crystal, symmetry, system, theory, remark, result
trigonal ordered HgS0.5Se0.5, "P3m1, #156", +2.4% equibiaxial strain in (0001), Stillinger-Weber (force field), -, strain energy 9.285 meV per atom; average of the two in-plane principal stresses (tension taken as positive) 2.273 GPa
orthorhombic ordered In0.75Ga0.25As0.25Sb0.75, "Pmm2, #25", under uniaxial strain of +1.6% in the [010] direction, PET-OMat-S (machine-learned potential), -, strain energy 1.519 meV per atom; longitudinal stress in uniaxial tension (+) or compression (−) 0.910 GPa
cubic SnTiBa2O6, "Fm-3m, #225", "(110) plane strained biaxially by +2.25%, remaining dimensions unchanged", PET-OMAD-S (machine-learned potential), -, strain energy 15.15 meV per atom; average of the two in-plane principal stresses (tension taken as positive) 7.670 GPa
trigonal Al2NP, "P3m1, #156", +1% equibiaxial strain in (0001), LDA, -, strain energy 2.015 meV per atom; average of the two in-plane principal stresses (tension taken as positive) 2.258 GPa
orthorhombic ordered Si0.5Ge0.5, "Pmma, #51", -0.5% equibiaxial strain in (001), PBE, -, strain energy 0.558 meV per atom; average of the two in-plane principal stresses (tension taken as positive) -0.735 GPa
tetragonal ordered CdSe0.5Te0.5, "P-4m2, #115", -1.6% equibiaxial strain in (001), PBEsol, -, strain energy 2.357 meV per atom; average of the two in-plane principal stresses (tension taken as positive) -0.702 GPa
alpha′-FeCo, -, -1.2% equibiaxial strain in (001), MEAM (force field), -, strain energy 1.476 meV per atom; average of the two in-plane principal stresses (tension taken as positive) -1.622 GPa
tetragonal NbTiBa2O6, "P4/mmm, #123", under uniaxial strain of +2% in the [100] direction, PBEsol, doubtful: it includes the strain energy of another functional's geometry, strain energy 10.24 meV per atom